Simulation summary

Q: What does RPBE on r2SCAN geometries give for the Au_i defect in Nb4N3 (I4/mmm, #139) (remark: not checked against measurements)?
A: The solution energy of Au relative to bulk Au is 5.08 eV.

Task: estimate the optB88-vdW//rev-vdW-DF2 result for Ir(MeCp)(cod) adsorbed on Ir(211) precovered with 7.7 NH per nm² (1.82 nm² cell, cod: 1,5-cyclooctadiene) (remark: the same calculation in rev-vdW-DF2 missed its lab check on clean surfaces).
Answer: adsorption energy E_ads (negative = bound) -1.26 eV

Q: What does r2SCAN give for an In atom (neighbours O at 2.12, 2.13, 2.15, 2.19, 2.36 and 2.53 Å; nearest metal In at 3.02 Å; 4.49 Å from the defect) at an O vacancy with one H 3.1 Å away (charge 0; as H on metal; the missing O was bonded to 2 In and 2 Ga; the metals nearest to the vacant site are Zn at 2.2 Å, In at 2.2 Å, In at 2.3 Å, In at 2.5 Å and Ga at 3.6 Å) in amorphous mixed oxide of indium, gallium and zinc in the atomic proportions 3:2:1 (remark: a learned potential made the glass; it may ionize in a larger cell; this form is never the stable one in HSE06)?
A: The s-projected atomic spin population (PAW sphere) is 0.006 electrons, the on-site p spin magnetisation within the PAW radius is 0.001 electrons and the d spin density integrated over the atom's PAW sphere is 0.000 electrons.

Q: What does RPBE on r2SCAN+rVV10 geometries give for a tetragonal P4mm PbTiO3(001) ferroelectric capacitor with Ag(001) electrodes under short-circuit boundary conditions (TiO2-terminated bottom, PbO-terminated top, 16 cation monolayers, fcc Ag electrodes strained to match the film, abrupt single-domain supercell, polarization pointing toward the top electrode) (remark: not checked against measurements; the electrode is strained by up to 5.0%; sensitive to the k-mesh; a band edge is near the Fermi level in r2SCAN+rVV10, so carriers may spill into the film)?
A: The out-of-plane electric field in the film (negative when opposite to the polarization) is -2.9 MV/cm.

Q: What does PBEsol on r2SCAN geometries give for solute V atoms in TiB2 (P6/mmm, #191) (rich limits from the elemental reference phases or the onset of spontaneous vacancy formation, neglecting secondary compound phases) (remark: the same calculation in r2SCAN missed its lab check; may not be converged with the cell's size; this route is in doubt)?
A: The activation energy for Ti-vacancy-mediated diffusion at equilibrium under Ti-rich conditions, referenced to the most stable site is 11.72 eV and the B-rich equilibrium activation enthalpy of diffusion via V_Ti, with its most stable site as the zero of energy is 8.33 eV.

Task: estimate the result of a mean-field microkinetic model on r2SCAN+rVV10//rev-vdW-DF2 (worse than guessing on published processes) for thermally activated ALD of IrSi using Ir(C5H5)(CO)2/SiH3CH3 cycles on IrSi(011) terminated by silicon (cell edges b < a < c) (doses: 10 Pa for 2 s then 100 Pa for 10 s, with 5 s purges) (remark: this model missed its lab check; growth from the precursor alone may be false; the precursor already loosens a ligand as it lands; the model has no sink for the precursor's carbon, so any that stays limits growth; no growth of IrSi, with solid C favoured; that may be false, as this functional puts deposition too far uphill).
Answer: net Ir growth per cycle at 300 °C 0.00 atoms/nm² and net Si growth per cycle at 300 °C 0.00 atoms/nm²

Task: estimate the HSE06 result for the Ca_Al–Hf_Al center in corundum (Al2O3) (charge -1, spin 1/2, about C3 symmetry, nucleus: O with 4 Al at 1.86 to 1.98 Å, 3.41 Å from the atom with the most spin, mean of 3 alike).
Answer: oxygen-17 hyperfine interaction tensor eigenvalue closest to zero -7.73 MHz, ¹⁷O principal hyperfine coupling constant (middle by magnitude) -7.75 MHz, oxygen-17 hyperfine interaction tensor eigenvalue farthest from zero -10.5 MHz and core-polarization contribution to the ¹⁷O isotropic hyperfine coupling constant 0.38 MHz

Q: What does HSE06 give for interstitial H near the interface of SiO2 on relaxed Si0.75Ge0.25(001) (8.6 Å deep in Si0.75Ge0.25 from interface 1, bonded to 2 Si in the +1 charge state and to 1 Si in the -1 state) (remark: one site in one model; this method missed its lab check)?
A: The 29Si isotropic hyperfine interaction at the main spin-bearing atom, charge state 0 is -158.1 MHz.

Task: estimate the PBEsol on r2SCAN geometries result for one impact of a neutral 50 eV Ar atom on bare α-quartz SiO2(0001), siloxane-reconstructed (incident along the normal, aimed at a point 0.1 Å from the highest Si atom, on a line that passes 1.57 Å from O at the top and 1.51 Å from O 0.1 Å below the top, slab at 0 K) (remark: not checked against measurements; one trajectory, not a mean).
Answer: total-energy difference, final state (relaxed slab, departed species at rest) minus initial state (undisturbed slab, free projectile) 3.77 eV

Q: What does HSE06-D3(BJ)//r2SCAN+rVV10 give for the etch step (*C)2(*CH)CH + Cl(g) → (*C)2(*CH)C• + HCl(g) (Cl• taking H) on diamond(100)-(2×1), with one H on each dimer atom (1.01 nm² cell) (remark: not checked against measurements; the gas has taken charge in one state, which semilocal DFT tends to put too low; without the halogen atom's spin-orbit coupling)?
A: The ΔE_ads before reaction (negative if bound) is -0.65 eV.

Task: estimate the r2SCAN + T-matrix and Boltzmann transport result for the Pd_Ga defect in beta-Ga2O3 (C2/m, #12) (octahedral Ga site, +1 charge state, free-carrier scattering neglected, defect concentration 1×10²⁰ cm⁻³) (remark: this method missed its lab check on dopants that give free carriers; the defect's scattering is probably a little low; the longest shear waves are probably too slow).
Answer: mean phonon scattering rate at 1 THz due solely to defect-induced IFC changes 0.11 ns⁻¹

Task: estimate the optB86b-vdW on r2SCAN geometries result for Al migration by the interstitial mechanism in RhSi (Pnma) (axes b < a < c) (remark: not checked against measurements).
Answer: activation energy for migration in the [010] direction 0.28 eV, migration barrier within the (100) plane 0.59 eV, 3D migration barrier 1.51 eV, dissolution energy of Al at the rate-limiting saddle point (reference: bulk aluminum) 2.17 eV, E_int − E_min, with E_int for the true interstitial and E_min for the lowest-energy form, on a host site 0.04 eV and migration barrier for purely interstitial diffusion, without occupying a host lattice site 1.91 eV

Task: estimate the PBEsol on r2SCAN geometries result for amorphous Ir45Ta55 with one Ta atom replaced by Pt (arithmetic mean over sites) (remark: not checked against measurements; a learned potential made the glass; only 2 sites gave a value; sites were chosen for an easy hop of the host's atom).
Answer: Eb(solute–V_Ta), neighbouring pair, positive for attraction -0.58 eV and hopping barrier to a neighbouring vacant Ta site 0.29 eV

Q: What does r2SCAN with semicore states give for an O atom (bonded to 2 Ga and 1 Zn at 1.86 to 1.92 Å) in gallium zinc oxide (amorphous, 2 Ga per 1 Zn) (non-defective cell, melt-quench realization 5) (remark: such values missed their lab check; a learned potential made the glass)?
A: The oxygen-17 quadrupolar coupling C_Q is 2.63 MHz.

Task: estimate the LAK on r2SCAN geometries result for an O atom (bonded to 1 In, 1 Ga and 2 Zn; 3.97 Å from the defect) at an O vacancy with one H 3.6 Å away (charge -1; as H on metal; the missing O was bonded to 3 In and 1 Ga; the metals nearest to the vacant site are Zn at 1.5 Å, Ga at 1.6 Å, In at 2.5 Å, Zn at 2.8 Å and Zn at 3.5 Å) in amorphous mixed oxide of indium, gallium and zinc in the atomic proportions 3:1:2 (remark: such values missed their lab check; a learned potential made the glass; it may ionize in a larger cell; metals trap two of the electrons, and in HSE06 such forms are almost never as stable as charge +1).
Answer: oxygen-17 quadrupolar coupling C_Q -2.80 MHz

Task: estimate the HSE06 ΔSCF result for an O atom (bonded to 3 Zr at 2.00 to 2.24 Å; 3.5 Å from the defect's centre; 4.4 Å into the amorphous ZrO2 from the interface) at interstitial H (charge -1; 3.1 Å into the amorphous ZrO2 from the interface) in a stack of amorphous ZrO2 on amorphous SiO2 (remark: atoms' shifts narrowly missed their lab check; one small model of the interface).
Answer: O 1s core-level shift relative to the same atom in the defect-free structure -0.12 eV

Task: estimate the r2SCAN with HSE06 band edges + a polaron self-interaction correction result for the Ca_Al defect in Al7BN8 (Cm, #8) (at the 4b lattice site of an ordered alloy, with 4 nitrogen neighbours averaging 1.90 Å from the site, grown to favour this defect most, with calcium at a chemical potential of -1.53 eV and aluminum at -2.23 eV, taking the pure elements as zero) (remark: a lower state may be missing; the host itself is unstable; the chemical potentials are unsure; not converged with the cell's size; not checked against measurements).
Answer: E_f(q = 0, EF = E_VBM) 3.38 eV

Task: estimate the optB88-vdW on rev-vdW-DF2 geometries result for an ordered monolayer of the carboxylic acid C5H10O2 (R-COOH → RCOO* + ½ H2, R = butyl) on bare β-Mo2N-type tetragonal W2N(001) (packing density 3.64 molecules/nm², 2 per supercell) (remark: not checked against measurements; noisy by about 0.05 eV).
Answer: work function Φ of the uncoated substrate 4.23 eV

Q: What does ωB97M-V/SMD//B3LYP-D4 give for the intermediate of the ScF2(H2O)-OSc(OH)2(H2O) + HF reaction (Sc2O3 cluster model, Sc–O cleavage, in water) (3 further explicit waters, etchant at 1 mol/L, a path on which the metal first binds the new group; at this point: with the bond whole and a new group other than water on the metal)?
A: The Sc(central)–O(leaving) Wiberg index is 0.40.

Q: What does r2SCAN give for GaSb (F-43m, #216) (pure shear stress on the (110) plane in the [001] direction)?
A: The minimum acoustic wave modulus ρv_min² (28% shear strain) is 3.4 GPa.

Q: What does rev-vdW-DF2 give for H2* → 2 H* on silicon-terminated CoSi2(111) precovered with 9.9 chlorine atoms per square nanometre (A = 1.12 nm²) (remark: this method missed its lab check on clean surfaces' barriers; the layer has a lower arrangement that the search missed; the barrier may be too high, as the path starts above the reactants' lowest state; the surface itself rearranges; counts from the reactant's rearranged layer; the top may be too high, as its layer is in a higher form than the reactant's; may include a further rebuilding of the surface; DFT didn't follow the whole path)?
A: The apparent activation energy relative to the gas-phase reactant is 1.48 eV.

Task: estimate the TASK on r2SCAN geometries result for diamond (Fd-3m) with 3.12% of the C atoms replaced by B (5.5×10²¹ cm⁻³) (periodic dopants in the neutral charge state, lattice vectors of the r2SCAN-relaxed undoped host, spin-orbit effects omitted) (remark: the same calculation in HSE06 missed its lab check).
Answer: computed energy gap change of the dopant-free host with an equal number of holes in a homogeneous neutralizing background 0.052 eV, optical effective mass of the undoped host with the same number of holes in a jellium background 0.500 m0 and unscreened intraband plasma energy ħω_p of the undoped host cell charged with an equal number of holes in jellium 3.91 eV

Task: estimate the RPBE//r2SCAN+rVV10 result for the reaction N-H* + N-Sn(NMe2)3* → (N)2Sn(NMe2)2* + HNMe2 (later ligand exchange; following N-H* + Sn(NMe2)4 → N-Sn(NMe2)3* + HNMe2; the grafted Sn is bonded to one NH of the surface) on β-Si3N4(0001) with NH2 at 6.0 × 10¹⁴ cm⁻² and NH at 6.0 × 10¹⁴ cm⁻² (simulation cell of area 1.50 nm²) (remark: r2SCAN+rVV10 missed its lab check on barriers; may be largely strain).
Answer: activation energy Ea 1.32 eV and activation barrier for the reverse reaction, starting from the adsorbed products 1.06 eV

Q: What does harmonic transition-state theory on RPBE//rev-vdW-DF2 give for loss of SiH3 from adsorbed Si3H8, giving SiH3SiH2* and SiH3*, on Si-terminated TaSi2(10-12) already carrying 7.9 CH3 per nm² (A = 1.53 nm²) (remark: the surface itself rearranges; the layer rearranges into a higher form than its reference, and a lower one may exist; an adsorbed state may be short-lived; the layer has a lower arrangement that the search missed; counts from the reactant's rearranged layer; the top may be too high, as its layer is in a higher form than the reactant's; further bonds break past the saddle)?
A: The log10 kb (s⁻¹ per site, unit coverages) at 300 °C is -1.5.